Relaxed structures from a DFT study of interstitial O near the interface of amorphous HfO2 on amorphous InGaZnO4

They can include metastable forms and reference structures, such as a clean host or a free molecule. Learned potentials proposed many of the starting structures, and made any amorphous part.

A periodic cell (Ga20Hf40In20O161Zn20, charge +2), relaxed in HSE06:
261
Lattice="11 0 0 0 11 0 0 0 26.3517" pbc="T T T"
O 7.828 1.014 0.044
O 6.016 8.36 0.151
In 1.712 9.352 0.236
O 5.165 0.048 0.436
O 3.403 8.246 0.638
Ga 0.956 4.398 0.738
O 4.216 4.887 0.719
In 9.447 2.205 0.833
O 10.43 5.673 0.941
O 4.424 6.081 0.863
Zn 5.264 1.995 0.994
O 0.149 8.064 1.099
O 7.648 9.758 1.522
O 7.152 5.451 1.731
Zn 6.975 7.577 1.71
In 4.796 9.554 1.799
O 0.743 10.372 1.816
In 1.906 1.075 1.921
O 1.921 5.538 1.944
In 9.706 9.631 1.863
Zn 7.269 0.59 2.06
O 0.978 2.989 2.072
O 3.702 2.126 2.213
O 6.661 2.456 2.313
Ga 8.983 5.541 2.294
Ga 0.556 6.785 2.376
O 8.793 7.475 2.367
O 9.26 0.9 2.615
O 9.271 3.684 2.614
O 3.173 10.414 2.831
Zn 2.944 3.735 2.944
In 3.464 6.757 2.894
O 5.318 7.811 2.915
Zn 6.189 4.203 3.008
O 1.765 7.891 3.234
O 5.856 10.864 3.373
O 4.478 4.884 3.552
O 10.453 5.945 3.647
Ga 1.523 9.701 3.623
Zn 4.22 0.897 3.731
Zn 8.166 2.479 3.816
In 0.121 3.904 3.826
O 10.339 9.386 3.919
O 1.225 0.654 4.105
In 9.18 7.657 4.548
In 10.193 0.451 4.622
O 2.005 4.144 4.606
O 7.693 6.064 4.587
Ga 6.861 10.449 4.831
In 5.882 7.298 4.885
O 6.771 3.353 4.978
O 3.675 6.872 5.014
O 7.373 8.744 4.998
O 8.173 0.758 5.219
O 10.234 2.678 5.206
O 3.742 1.746 5.391
O 2.082 9.488 5.457
In 3.669 4.818 5.627
Ga 7.279 4.853 5.911
In 2.033 0.645 6.121
Zn 5.449 2.177 6.058
Ga 3.007 8.095 6.195
O 5.978 0.127 6.307
O 5.654 5.667 6.326
O 9.953 7.532 6.486
O 10.969 10.784 6.502
O 4.802 8.492 6.702
Zn 0.394 8.834 6.82
Ga 10.661 3.079 6.965
Ga 7.762 1.013 7.1
O 0.094 4.792 7.44
O 8.35 4.913 7.406
O 1.851 7.465 7.435
Ga 4.908 10.175 7.47
O 1.028 1.948 7.607
O 3.311 4.533 7.617
Ga 9.78 6.114 7.603
O 6.501 2.295 7.674
O 3.157 10.698 7.702
O 9.219 2.193 7.776
Zn 5.549 6.978 7.79
Zn 1.755 5.637 8.139
O 8.467 10.611 8.054
In 10.4 0.405 8.45
O 7.197 7.307 8.708
O 0.601 9.553 8.844
In 7.812 3.483 8.939
O 5.778 10.438 9.026
Zn 2.042 2.274 9.183
Ga 4.213 4.543 9.317
O 4.517 6.448 9.301
O 10.26 6.681 9.346
In 7.572 9.22 9.272
Ga 2.389 10.003 9.269
Zn 5.513 1.403 9.467
O 3.953 2.688 9.562
O 6.117 4.499 10.027
O 3.652 8.914 10.015
O 2.412 5.408 10.139
Ga 10.904 8.345 10.08
O 2.161 0.477 10.28
O 7.192 1.969 10.274
O 10.103 0.921 10.406
O 9.005 3.98 10.62
In 6.344 6.621 10.575
Ga 3.164 7.154 10.577
O 9.279 9.037 10.6
Ga 9.63 5.702 10.799
O 1.37 2.758 10.961
O 1.399 7.914 11.077
O 6.491 8.795 11.088
Ga 4.919 9.846 11.125
O 5.049 0.67 11.309
In 8.336 0.695 11.376
Zn 0.657 0.611 11.565
In 3.396 1.844 11.583
O 8.184 6.452 11.628
Zn 6.801 3.38 11.703
Ga 1.712 4.409 11.655
O 10.998 5.206 11.916
O 4.561 6.747 11.899
O 3.507 3.918 12.149
In 9.867 3.252 12.478
In 8.591 8.462 12.543
O 0.292 9.951 12.572
O 4.234 9.412 12.792
O 7.937 2.185 12.895
Ga 4.476 5.224 12.892
Ga 1.048 8.323 12.964
O 8.111 10.524 13.017
O 10.77 1.568 13.193
O 6.206 4.548 13.17
O 2.634 1.012 13.316
O 2.01 6.693 13.448
O 10.388 7.482 13.357
Zn 5.528 8.257 13.493
O 1.17 3.916 13.595
Zn 7.776 5.828 13.743
O 7.242 7.66 13.847
Zn 10.263 10.727 13.946
O 9.388 4.612 14.005
Hf 0.227 5.728 14.129
Zn 3.26 10.318 14.139
Hf 1.422 2.114 14.455
Hf 7.434 0.972 14.627
O 4.263 5.501 14.72
O 1.845 8.84 14.748
O 5.669 2.254 15.062
Hf 2.995 7.119 15.259
O 4.719 8.194 15.324
Hf 5.695 4.234 15.374
O 8.967 10.887 15.401
O 0.663 0.304 15.524
O 8.447 2.358 15.727
O 7.354 5.219 15.714
O 6.094 10.82 15.709
O 2.878 2.603 15.828
O 1.654 5.652 15.827
O 0.105 2.781 15.937
O 10.214 6.007 15.922
O 3.347 10.722 16.049
Hf 9.203 4.263 16.199
Hf 4.524 1.245 16.492
Hf 10.01 1.147 16.582
Hf 1.313 9.713 16.689
Hf 5.852 9.025 16.756
O 7.527 8.025 16.946
O 2.413 7.833 17.135
O 10.82 8.243 17.146
O 5.397 4.282 17.312
Hf 0.616 6.39 17.443
Hf 1.771 3.332 17.456
O 10.892 4.322 17.654
O 10.463 10.583 17.842
O 5.104 7.394 17.899
O 5.862 1.442 18.013
O 8.329 4.605 17.981
Hf 6.781 6.107 18.101
Hf 9.06 8.734 18.142
O 3.482 2.247 18.224
O 9.346 1.976 18.316
O 2.26 10.217 18.339
O 2.111 5.123 18.547
O 5.105 9.898 18.506
O 1.043 1.942 18.627
O 7.967 10.378 18.577
Hf 3.547 8.472 18.972
Hf 5.245 3.196 19.074
O 8.14 7.16 19.199
Hf 9.834 3.786 19.31
O 10.606 6.081 19.344
Hf 9.654 0.418 19.642
Hf 2.539 0.814 19.618
Hf 6.317 0.218 19.709
O 5.879 5.276 19.676
O 1.681 7.73 19.692
O 9.992 8.841 20
O 6.831 2.475 20.154
O 4.548 1.226 20.33
Hf 1.397 5.723 20.369
O 0.491 0.14 20.611
O 8.664 4.776 20.587
O 4.282 7.588 20.64
O 2.966 9.89 20.608
O 4.137 3.812 20.654
O 0.448 3.987 20.731
O 9.679 2.195 20.777
O 8.1 0.136 20.93
Hf 9.279 6.707 20.905
Hf 0.816 9.078 21.028
O 2.264 1.952 21.338
O 5.976 9.901 21.432
Hf 4.708 5.683 21.461
Hf 7.534 3.51 21.71
O 0.193 6.988 21.778
Hf 0.384 2.196 21.851
O 7.89 7.791 21.898
O 2.58 5.91 21.98
Hf 4.137 2.265 22.164
Hf 4.176 9.215 22.193
O 6.505 5.184 22.291
Hf 7.874 9.762 22.4
O 2.093 8.635 22.612
O 10.037 9.53 22.586
O 4.006 0.223 22.809
O 6.153 2.386 22.849
O 8.956 5.653 22.919
O 4.166 4.237 23.003
O 5.086 7.359 23.095
O 8.68 2.905 23.267
Hf 1.58 6.905 23.442
O 0.616 0.809 23.466
O 0.382 3.369 23.523
Hf 7.23 6.69 23.542
O 8.484 0.093 24.002
O 7.184 8.716 24.134
O 3.269 2.181 24.223
Hf 9.728 4.391 24.323
Hf 10.383 10.408 24.357
O 6.109 0.259 24.53
O 3.962 9.302 24.464
Hf 7.287 1.951 24.552
O 0.107 6.025 24.607
Hf 4.126 0.287 24.825
O 3.036 6.267 24.782
Hf 4.041 4.151 24.896
O 0.614 8.648 24.895
Hf 1.173 2.062 25.013
O 5.771 5.748 25.019
Hf 4.585 7.52 25.195
O 8.452 6.326 25.31
O 5.54 2.919 25.628
O 8.288 3.539 25.645
Hf 10.15 7.3 25.847
Hf 7.248 9.995 25.784
O 10.731 0.859 25.896
O 9.272 9.243 25.857
O 10.801 3.387 25.989
O 2.31 3.741 25.967
O 2.368 0.43 26.073
Zn 7.115 4.965 26.213

A periodic cell (Ga20Hf40In20O160Zn20), relaxed in r2SCAN:
260
Lattice="11 0 0 0 11 0 0 0 26.3517" pbc="T T T"
O 7.846 0.955 0.078
O 5.953 8.371 0.073
In 1.658 9.279 0.185
O 4.235 5.703 0.43
O 5.151 0.056 0.471
O 3.354 8.242 0.7
Ga 0.9 4.272 0.752
O 10.339 5.506 0.819
In 9.489 2.1 0.906
Zn 5.232 1.991 1.01
O 0.165 7.913 1.093
Zn 6.973 7.455 1.513
O 7.582 9.692 1.532
O 7.159 5.369 1.681
In 4.816 9.52 1.814
In 9.674 9.527 1.845
O 0.74 10.252 1.84
In 1.893 0.995 1.932
O 0.801 2.815 2.045
O 1.8 5.336 2.023
Zn 7.246 0.528 2.081
O 3.667 2.114 2.222
Ga 8.979 5.462 2.214
In 3.597 6.567 2.249
O 8.768 7.402 2.3
O 6.618 2.372 2.391
Ga 0.621 6.755 2.466
O 9.248 0.775 2.619
O 9.22 3.609 2.648
O 5.352 7.696 2.758
Zn 6.148 4.175 2.864
O 3.197 10.406 2.861
Zn 2.929 3.71 2.953
O 1.943 7.792 3.159
O 5.838 10.812 3.408
O 4.483 4.848 3.477
O 10.432 5.895 3.62
Ga 1.591 9.585 3.578
Zn 4.239 0.898 3.735
In 0.096 3.833 3.806
Zn 8.103 2.451 3.869
O 10.313 9.27 3.919
O 1.207 0.602 4.088
O 7.652 5.966 4.548
In 9.107 7.577 4.507
In 10.176 0.363 4.584
O 1.98 3.986 4.638
In 5.791 7.17 4.737
O 3.671 6.821 4.945
Ga 6.829 10.366 4.864
O 7.286 8.639 4.999
O 6.756 3.256 5.082
O 8.157 0.685 5.221
O 10.186 2.634 5.211
O 3.733 1.715 5.402
O 2.033 9.425 5.442
In 3.637 4.814 5.578
Ga 7.247 4.807 5.921
In 2 0.627 6.086
Zn 5.412 2.156 6.102
Ga 2.987 8.011 6.127
O 5.971 0.098 6.342
O 5.624 5.612 6.339
O 9.916 7.516 6.462
O 10.945 10.766 6.493
O 4.739 8.487 6.706
Zn 0.374 8.814 6.758
Ga 10.634 3.077 6.948
Ga 7.739 0.995 7.085
O 8.323 4.91 7.423
O 1.811 7.444 7.406
O 0.061 4.785 7.463
Ga 4.854 10.153 7.478
O 0.995 1.944 7.616
O 3.262 4.508 7.604
Ga 9.746 6.12 7.601
O 6.47 2.251 7.742
Zn 5.559 7.003 7.724
O 3.12 10.744 7.702
O 9.188 2.191 7.774
Zn 1.731 5.636 8.124
O 8.463 10.615 8.069
In 10.397 0.425 8.449
O 7.202 7.326 8.677
O 0.565 9.569 8.823
In 7.827 3.468 8.967
O 5.739 10.42 9.041
Zn 2.045 2.336 9.147
Ga 4.247 4.554 9.249
O 4.518 6.452 9.256
O 10.228 6.715 9.344
In 7.564 9.239 9.293
Ga 2.342 10.029 9.253
Zn 5.556 1.415 9.45
O 3.962 2.708 9.533
O 3.629 8.917 9.931
O 6.125 4.5 10.016
O 2.364 5.472 10.136
Ga 10.865 8.377 10.07
O 2.16 0.51 10.281
O 10.107 0.979 10.418
O 7.216 1.969 10.355
In 6.357 6.626 10.534
Ga 3.141 7.186 10.53
O 8.987 4.003 10.67
O 9.268 9.106 10.659
Ga 9.603 5.731 10.804
O 1.381 2.82 10.944
Ga 4.895 9.88 11.037
O 1.368 8.001 11.07
O 6.468 8.816 11.104
O 5.077 0.691 11.269
In 8.378 0.666 11.45
In 3.432 1.876 11.531
Zn 0.663 0.735 11.555
O 8.179 6.512 11.628
Ga 1.696 4.486 11.659
Zn 6.869 3.369 11.755
O 4.56 6.779 11.856
O 10.962 5.277 11.956
O 3.501 3.945 12.137
In 9.91 3.344 12.585
In 8.615 8.511 12.64
O 0.312 10.098 12.606
O 4.147 9.422 12.683
Ga 4.502 5.247 12.84
O 8.11 2.22 12.952
Ga 1.056 8.454 12.955
O 6.183 4.511 13.186
O 8.159 10.564 13.162
O 0.031 1.742 13.27
Zn 5.492 8.248 13.296
O 2.924 1.116 13.393
O 1.958 6.823 13.424
O 10.403 7.605 13.468
O 1.256 4.106 13.605
Zn 7.649 5.823 13.774
O 7.173 7.652 13.807
O 9.332 4.771 14.083
Zn 10.603 10.921 14.138
Hf 0.188 5.827 14.217
Zn 3.42 10.384 14.166
Hf 1.724 2.319 14.423
O 4.182 5.596 14.633
O 1.89 9.031 14.726
Hf 7.78 1.041 14.761
O 6.053 2.343 15.196
Hf 2.981 7.252 15.164
O 4.721 8.273 15.152
Hf 5.404 4.208 15.46
O 9.354 0.116 15.567
O 0.988 0.546 15.594
O 8.867 2.534 15.735
O 3.445 2.854 15.781
O 7.055 5.312 15.827
O 1.644 5.83 15.807
O 6.421 10.937 15.826
O 0.799 2.997 16.044
O 10.228 5.993 16.122
O 3.818 10.725 16.061
Hf 8.954 4.454 16.339
Hf 4.877 1.308 16.578
O 7.481 8.298 16.612
Hf 5.727 9.161 16.612
Hf 1.288 9.846 16.695
Hf 10.414 1.574 16.892
O 10.843 8.371 16.946
O 2.437 7.944 17.078
O 5.207 4.259 17.424
Hf 2.142 3.319 17.492
Hf 0.734 6.627 17.463
O 10.32 3.715 17.701
O 5.019 7.465 17.782
Hf 8.973 8.83 17.801
O 10.602 10.672 17.822
O 7.962 4.549 18.113
Hf 6.522 6.098 18.059
O 6.101 1.496 18.185
O 3.649 2.138 18.281
O 2.353 10.238 18.291
O 9.103 1.674 18.446
O 1.175 1.847 18.425
O 1.989 5.093 18.499
O 5.092 9.906 18.506
O 7.932 10.286 18.583
O 8.035 7.269 18.88
Hf 3.518 8.482 18.963
O 10.551 6.125 19.075
Hf 5.443 3.217 19.262
Hf 9.329 3.521 19.425
O 1.607 7.719 19.538
Hf 2.63 0.779 19.632
Hf 6.287 0.022 19.747
Hf 9.626 0.197 19.698
O 5.701 5.406 19.673
O 9.95 8.9 19.827
O 7.213 2.974 20.224
Hf 1.146 5.603 20.33
O 4.778 1.292 20.439
O 0.6 0.088 20.541
Hf 9.197 6.927 20.525
O 0.288 3.87 20.63
O 4.171 7.57 20.644
O 3.007 9.889 20.581
O 9.736 1.947 20.829
O 4.215 3.771 20.778
O 8.779 4.981 20.785
O 7.994 0.086 20.939
Hf 0.807 9.058 20.949
O 2.332 1.95 21.302
O 5.947 9.735 21.44
Hf 4.51 5.709 21.543
O 0.031 6.973 21.602
Hf 0.426 2.1 21.835
O 2.378 5.836 21.901
O 7.984 7.701 21.925
Hf 7.561 3.813 22.043
O 6.327 5.352 22.241
Hf 4.161 2.295 22.324
Hf 4.122 9.168 22.274
Hf 7.875 9.694 22.409
O 2.008 8.594 22.528
O 10.045 9.557 22.46
O 4.046 0.172 22.83
O 6.175 2.512 22.94
O 4.952 7.381 23.148
O 4.042 4.249 23.2
O 8.77 2.694 23.332
O 8.49 5.237 23.345
O 0.668 0.704 23.437
Hf 1.398 6.886 23.395
O 0.456 3.275 23.509
Hf 7.087 6.719 23.637
O 8.481 0.016 24.014
O 7.156 8.752 24.092
O 3.28 2.051 24.299
Hf 10.382 10.351 24.331
Hf 9.78 4.148 24.404
O 10.874 5.977 24.47
O 3.802 9.237 24.543
O 6.097 0.252 24.557
Hf 7.306 1.903 24.607
O 2.797 6.315 24.662
O 0.542 8.556 24.831
Hf 4.108 0.188 24.881
O 5.755 5.746 24.905
Hf 1.24 1.946 25.016
Hf 4.011 4.274 25.177
Hf 4.419 7.365 25.357
O 8.221 6.597 25.507
O 5.565 3.008 25.738
O 8.282 3.482 25.724
Hf 7.245 9.953 25.791
O 10.768 0.707 25.873
Hf 10.049 7.208 25.865
O 9.282 9.235 25.905
O 10.803 3.2 25.985
O 2.265 3.619 26.019
O 2.361 0.359 26.13
Zn 6.961 4.861 26.177
